Computed values

compound  space group  system  method  remark  result
diffusion of the pair of substitutional Ti and a vacancy on Al sites along the Σ3 (111)[1-10] symmetric tilt grain boundary in CsCl-type IrAl  -  -  RPBE  not checked against measurements  diffusion barrier along [1-10] 1.61 eV; diffusion barrier along [11-2] 1.61 eV; minimum migration barrier over directions, relative to the bulk value -1.67 eV; migration barrier in the easiest direction minus the bulk's, plus the segregation energy -0.91 eV
Ni2Al3  P-3m1  Na migration by the vacancy mechanism, on Ni's site, paired with a vacancy of Ni  optB86b-vdW on r2SCAN geometries  not checked against measurements; an upper bound; activation energies built on it missed their lab check  in-plane migration barrier, (001) plane 2.38 eV; upper limit on the migration energy for diffusion in all three dimensions 3.15 eV; maximum saddle-point energy of the dopant-moving jumps, with the lowest dopant–vacancy pair as zero 1.67 eV
diffusion of the O self-interstitial along the (101) twin boundary in monoclinic HfO2  -  charge -2  DFT (PBEsol)  the same calculation in r2SCAN missed its lab check; no finite-size charge correction  diffusion barrier along [010] 0.68 eV; diffusion barrier along [-101] 0.56 eV; minimum migration barrier over directions, relative to the bulk value 0.34 eV
NbC  Fm-3m  tin diffusing by the vacancy mechanism, C-site substitutional–vacancy pair, vacancy also on the C site  optB86b-vdW on r2SCAN geometries  not checked against measurements; activation energies built on it missed their lab check  migration barrier in all three dimensions 2.85 eV; maximum saddle-point energy of the dopant-moving jumps, with the lowest dopant–vacancy pair as zero 2.52 eV
diffusion of the interstitial C along the coincidence interface of tetragonal MoSi2(110) with N-terminated wurtzite AlN(000-1)  -  4:9 lattice match, 0.1° rotation, strains of -2.8% and -3.1% in AlN  r2SCAN meta-GGA  this method missed its lab check; an idealized interface  diffusion barrier along [-111] 1.17 eV; in-plane hopping barrier perpendicular to [-111] 1.17 eV; minimum migration barrier over directions, relative to the bulk value 0.65 eV; migration barrier in the easiest direction minus the bulk's, plus the segregation energy -2.93 eV
MoN  Pnma  Sn migration by the vacancy mechanism, on Mo's site, paired with a vacancy of Mo, axes b < c < a  r2SCAN meta-GGA  not checked against measurements; the perfect host can distort, which makes this less sure; a structure wasn't relaxed in its final electronic state; activation energies built on it missed their lab check  diffusion barrier along [010] 2.99 eV; upper-bound migration barrier for diffusion in the (100) plane 3.62 eV; upper limit on the migration energy for diffusion in all three dimensions 3.65 eV; maximum saddle-point energy of the dopant-moving jumps, with the lowest dopant–vacancy pair as zero 0.66 eV
Ru2Al3  I4/mmm  rhenium diffusing by the vacancy mechanism, Al-site substitutional–vacancy pair, vacancy also on the Al site  optB86b-vdW on r2SCAN geometries  not checked against measurements; activation energies built on it missed their lab check  in-plane migration barrier, (001) plane 1.09 eV; upper limit on the migration energy for diffusion in all three dimensions 3.79 eV; maximum saddle-point energy of the dopant-moving jumps, with the lowest dopant–vacancy pair as zero 1.09 eV
CoSi2  Fm-3m  iridium diffusing by the vacancy mechanism, starting from Ir_Si + V_Si, lowest-energy pair with Ir moved to the Co site  optB86b-vdW on r2SCAN geometries  not checked against measurements; an upper bound; a lower path may be missing; activation energies built on it missed their lab check  migration barrier in all three dimensions 1.95 eV; maximum saddle-point energy of the dopant-moving jumps, with the lowest dopant–vacancy pair as zero 0.92 eV
NbSi2  P6_222  magnesium diffusing by the vacancy mechanism, Si-site substitutional–vacancy pair, vacancy also on the Si site  optB86b-vdW on r2SCAN geometries  not checked against measurements; activation energies built on it missed their lab check  diffusion barrier along [001] 0.87 eV; upper limit on the migration energy for diffusion in all three dimensions 1.29 eV; maximum saddle-point energy of the dopant-moving jumps, with the lowest dopant–vacancy pair as zero 0.38 eV
TaB2  P6/mmm  migration of the tin interstitial  optB86b-vdW on r2SCAN geometries  not checked against measurements  in-plane migration barrier, (001) plane 2.10 eV; solution energy at the highest saddle point, relative to bulk Sn 15.22 eV; ΔE (true interstitial − most stable form, on a host atom's site) 1.30 eV; activation energy for migration as a true interstitial, with no stop on a host atom's site 3.62 eV
Mo3Si  Pm-3n  iron diffusing by the vacancy mechanism, Mo-site substitutional–vacancy pair, vacancy also on the Mo site  RPBE on r2SCAN geometries  not checked against measurements; an upper bound; activation energies built on it missed their lab check  migration barrier in all three dimensions 2.15 eV; maximum saddle-point energy of the dopant-moving jumps, with the lowest dopant–vacancy pair as zero 1.53 eV
diffusion of the pair of substitutional Si and a vacancy on Ta sites in bulk WC-type TaN  -  -  r2SCAN meta-GGA  not checked against measurements; not relaxed in its magnetic state  activation energy for migration 3.78 eV
rhombohedral perovskite LaAlO3  -  migration of the argon interstitial, path: the lowest for long-range travel, charge 0  r2SCAN meta-GGA  not checked against measurements  migration energy barrier 1.00 eV
RhSi  Pnma  silver diffusing by the vacancy mechanism, substitutional on the Si site, paired with a Si vacancy, b < a < c setting  r2SCAN meta-GGA  not checked against measurements; activation energies built on it missed their lab check  diffusion barrier along [010] 0.91 eV; upper limit on the migration energy for diffusion in all three dimensions 2.03 eV; maximum saddle-point energy of the dopant-moving jumps, with the lowest dopant–vacancy pair as zero 0.27 eV
IrSi  Pnma  sodium diffusing by the vacancy mechanism, substitutional on the Si site, paired with a Si vacancy, b < a < c setting  optB86b-vdW on r2SCAN geometries  not checked against measurements; an upper bound; activation energies built on it missed their lab check  diffusion barrier along [010] 1.97 eV; upper-bound migration barrier for diffusion in the (001) plane 2.34 eV; upper limit on the migration energy for diffusion in all three dimensions 2.56 eV; maximum saddle-point energy of the dopant-moving jumps, with the lowest dopant–vacancy pair as zero 0.78 eV
diffusion of the interstitial F along the (011) twin boundary in C54 TiSi2  -  with a the shortest axis and c the longest  RPBE  not checked against measurements  diffusion barrier along [100] 1.22 eV; diffusion barrier along [01-1] 1.10 eV